Simulation summary

HSE06 hybrid DFT gives a defect pair of a Si dopant on an Al site and a vacancy on the Al sublattice (SiAl–VAl) in α-alumina (most stable geometry for each charge state) (remark: the supercell may bias an open shell's anisotropy; not checked against measurements) a lowest principal value of the elastic dipole (positive if it expands the crystal) (charge 0) of -4.2 eV, a middle principal value of the elastic dipole (positive if it expands the crystal) (charge 0) of -1.8 eV and a highest principal value of the elastic dipole (positive if it expands the crystal) (charge 0) of 4.9 eV.
r2SCAN meta-GGA predicts that an In atom (neighbours O at 2.06, 2.18, 2.25 and 2.32 Å; H at 1.72 Å; nearest metal Zn at 3.11 Å; 1.72 Å from the defect) at interstitial H (charge -1; as H on metal; nearest metals In at 1.7 Å, Zn at 3.2 Å, Ga at 3.4 Å, Ga at 3.7 Å and Zn at 3.8 Å) in low-density amorphous InGaZnO4 (4.75 g/cm³) (remark: not checked against measurements; a learned potential made the glass; usually not the lowest form at this charge; without the cell's charged background, about 0.2 eV higher per unit of positive charge; with the core hole its sign may differ) has an initial-state In 1s binding-energy shift (relative to its element's mean in the defect-free film) of -0.36 eV and an initial-state In 1s binding-energy shift (relative to the same atom without the defect) of -0.46 eV.
LAK + Boltzmann transport gives hcp Ru(10-10) substrate with a thin melt-and-quench RuO2 coating (layer areal density 42 atoms nm⁻², mean over 2 realizations, cleaved with the outermost plane 0.78 Å above the second, in-plane cell area 92 Å²) (remark: the same calculation in r2SCAN missed its lab check; a learned potential made the layer) a diffuseness 1 - p of electron scattering (share of drift momentum lost, 0 if specular) of 0.789, an added resistivity times thickness per surface of a thick film (averaged over current directions) of 5.33 μΩ cm nm, an added resistivity times thickness per surface of a thick film (current along [1-210]) of 7.20 μΩ cm nm and an added resistivity times thickness per surface of a thick film (current along [0001]) of 3.46 μΩ cm nm.
RPBE gives P substitution for Mo at the (112)[1-10] symmetric tilt GB in C11b-type MoSi2 (Γ = 1/0.82 atoms/nm²) (remark: not checked against measurements; the solute relaxes over 1 Å off that site) a segregation energy from a substitutional site in bulk MoSi2 (negative if bound) (most stable site) of -2.28 eV.
HSE06 on r²SCAN geometries predicts that Si3Ge (P-4m2) with P on 4.17% of the Si sites (1.5×10²¹ cm⁻³) (ordered alloy, periodic array of neutral dopants, site beside 4 Si, at the undoped r2SCAN lattice, site symmetry -42m, no spin-orbit coupling) (remark: this method missed its lab check; another form is close in energy, and other methods may prefer it) has an optical effective mass (undoped host with as many electrons in rigid bands) of 0.446 m_e and a unscreened plasma energy (undoped host with as many electrons in rigid bands) of 2.16 eV.
PBEsol ΔSCF on r²SCAN+rVV10 geometries predicts that a surface O atom (bonded to 2 La, and to Hf of the adsorbate; 0.2 Å below the adsorbate-free surface's top heavy atom; one of 2 alike) beside the adsorbed product of the step O-H* + O-Hf(NMe2)3* → (O)2Hf(NMe2)2* + HNMe2 (earlier: Hf(NMe2)4 binds at O-H and loses NMe2 as HNMe2) on hydroxylated (0001) surface of hexagonal La2O3 with 10.0 OH groups per nm² (coverage = 0.83/nm2) (remark: its lab check passed, but had no case like this; one of several forms of this termination; the surface is metastable, as it has a lower form; the substrate's O line converged slowly; the product may have lower forms; a little less sure, as it converged slowly) has a core-level O 1s binding-energy shift (relative to the substrate's own line) of 0.35 eV.
DFT (PBEsol) predicts that the band of the rock of NH2 bonded to Si (mixed with the motion of the slab's own bonds; Si-N stretch of NH2 bonded to Si; 9 modes per cell) on α-cristobalite SiO2(101) with a surface NH2 density of 4.9 nm⁻² (1.6 nm² supercell) (remark: such values missed their lab check in r2SCAN+rVV10; one of several forms of this termination) has a harmonic wavenumber (intensity-weighted mean) of 908 cm-1.
PBE0-D3(BJ)//ωB97X-D3(BJ) gives PFCl → PF + Cl (gas phase) (remark: not checked against measurements) a bond dissociation energy at 0 K of 3.56 eV.
HSE06 hybrid DFT gives yttrium and tantalum co-doped HfO2, monoclinic P21/c polymorph, 12.5% and 12.5% of cation sites respectively (unstressed, disorder represented by a single Hf24Y4Ta4O64 quasirandom cell) (remark: not checked against measurements) a calculated band gap (counting any defect levels) of 5.04 eV.
RPBE//r²SCAN+rVV10 predicts that the etch step (*Si)2(*SiH)SiCl + HCl(g) → (*Si)(*SiH)SiCl2 + *SiH (HCl breaking the Si-Si back bond) on dimer-reconstructed Si(100)-(2×1) surface with each dimer atom capped by one H (surface unit cell of 1.18 nm²) (remark: not checked against measurements; other bonds change too) has a reaction energy (from the separated reactants to the product) of 0.42 eV.
r2SCAN meta-GGA gives the CsCl-type RuAl(110) / 4 atomic planes of bcc Mo(110) / CsCl-type RuAl(110) junction (stack given from the bottom up, 2/4/2 in-plane cell matching, maximum strain 3.5%, parallel close-packed rows) (remark: this method missed its lab check; an idealized interface; it has moments that may be an artifact) a work of adhesion (between the Mo and the upper RuAl) of 5.54 J/m².
LAK on r²SCAN geometries gives an O atom (bonded to 2 In and 2 Ga; to 2 In and 1 Ga without the defect; 3.79 Å from the defect) at interstitial H (charge -1; as a hydroxyl; nearest metals Ga at 2.3 Å, Ga at 2.5 Å, In at 2.7 Å, Ga at 2.9 Å and In at 3.1 Å) in amorphous indium gallium oxide with an atomic In:Ga ratio of 1:2 (remark: such values missed their lab check; a learned potential made the glass; metals trap two of the electrons, and in HSE06 such forms are almost never as stable as charge +1) a quadrupole coupling C_Q of ¹⁷O of 1.60 MHz.
LAK on r²SCAN geometries predicts that an O atom (neighbours Ga at 1.83 Å (which has 3 O), Ga at 1.86 Å (4 O), Zn at 1.99 Å (4 O); 2.99 Å from the defect) at an O vacancy (charge +1; the missing O was bonded to 3 Ga; nearest metals Ga at 1.8 Å, Ga at 2.4 Å, Ga at 2.8 Å, Ga at 2.9 Å and Ga at 3.1 Å) in amorphous oxide with a metal composition of In:Ga:Zn = 1:4:1 (remark: not checked against measurements; a learned potential made the glass; this form is never the stable one in HSE06) has an isotropic ¹⁷O hyperfine coupling of -51.2 MHz, a principal ¹⁷O hyperfine value (smallest in size) of -39.6 MHz, a principal ¹⁷O hyperfine value (middle in size) of -40.2 MHz and a principal ¹⁷O hyperfine value (largest in size) of -73.9 MHz.
DFT-LDA predicts that a 5-layer stack of WSe2 in AbA BcB CaC AcA CbC stacking (stacking notation starts at the bottom, capitals mark anions) (remark: not checked against measurements; the LDA lacks long-range dispersion) has an interlayer binding energy (per interface) of 12.69 meV/Å².
r2SCAN meta-GGA gives oxygen at the Σ17 (530)[001] symmetric tilt boundary of bcc Mo (Γ = 1/0.87 atoms/nm²) (remark: only its sign was checked against measurements) a Rice-Wang change in the work of separation per solute atom (negative if embrittling) (solute left where the cleavage finds it) of -2.01 eV and a change in the work of separation per area (solute left where the cleavage finds it) of -0.37 J/m².
scalar-relativistic r²SCAN predicts that an isolated pair of neutral P and S atoms (lowest electronic state found, spin-unrestricted) has an expectation value of S² (1.5 Å apart) of 0.76, an expectation value of S² (1.6 Å apart) of 0.76 and an expectation value of S² (1.8 Å apart) of 0.76.
optB88-vdW//r²SCAN+rVV10 gives the reaction O-H* + HfCl4 → O-HfCl3* + HCl at a full inhibitor layer of benzenethiol (bound by PhSH + OH* → C6H5S* + H2O; 4.2 per nm²) on amorphous HfO2 with 6.7 OH per nm² (1.19 nm² cell) (remark: not checked against measurements; one patch of a glass that a learned potential made; other bonds change too) a reaction energy (from the separated reactants to the separated products) of 0.52 eV.
B2GP-PLYP-D3(BJ)//ωB97X-D3(BJ) gives the gas-phase dissociative electron attachment e⁻ + SiH3CH2SiH2Me → SiH2Me + CH2SiH3⁻ (parent molecule: 1,3-disilabutane) (remark: not checked against measurements) a thermochemical threshold energy at 0 K of 2.83 eV.
optB88-vdW//rev-vdW-DF2 predicts that the reaction Ru(C2H5)Cp(CO)2* + O* → Ru(C2H4)Cp(CO)2* + OH* on Ru(0001) precovered with 5.0 O per nm² (1.59 nm² cell) (remark: the same calculation in rev-vdW-DF2 missed its lab check on clean surfaces' barriers) has an activation barrier from the separately adsorbed reactants of 1.73 eV.
r²SCAN+rVV10 gives monoclinic ZrO2 (P21/c) with uncompensated O vacancies on 3.12% of O sites (Zr32O62 cell, energetically most favorable orientation of this phase when held to the polar phase's (001) plane at 0% equibiaxial strain) (remark: not checked against measurements) a mean static permittivity (at fixed strain) of 20.2, a static permittivity normal to the film (at fixed strain, with its long axis along the film's normal and its twofold axis in the film's plane) of 16.6, a mean optical permittivity of 5.52, a lowest principal static permittivity (at fixed strain) of 16.4, a middle principal static permittivity (at fixed strain) of 21.7 and a highest principal static permittivity (at fixed strain) of 22.6.
r2SCAN meta-GGA gives InGaZnO4 (R3m) with Ti on 25% of the Ga sites (3.1×10²¹ cm⁻³) (crystal with Ga and Zn in separate layers, periodic array of neutral dopants, at the undoped r2SCAN lattice, no spin-orbit coupling) (remark: not checked against measurements; dopant states pin the Fermi level, so the carrier count is an estimate) a share of the conduction band edge on Ti of 1.4 % and a spin splitting of the conduction band edge (minority minus majority) of 0.008 eV.
ωB97M-V//ωB97X-D3(BJ) gives the gas-phase dissociative electron attachment e⁻ + SCl2 → SCl⁻ + Cl (remark: not checked against measurements) a thermochemical threshold energy at 0 K of 0.15 eV.
r²SCAN-D4//ωB97X-D3(BJ) gives the gas-phase dissociation RhCl2Br → RhClBr + Cl (remark: not checked against measurements; a ground state's spin is unsure) a bond dissociation energy at 0 K of 2.38 eV.
harmonic transition-state theory on rev-vdW-DF2 gives the reaction SiIOCH3* → CH3O* + SiI* on Si-terminated TaSi2(10-12) (remark: this method missed its lab check on barriers) a log10 of the backward rate constant in s⁻¹ (300 °C, per site at unit coverages) of 8.0.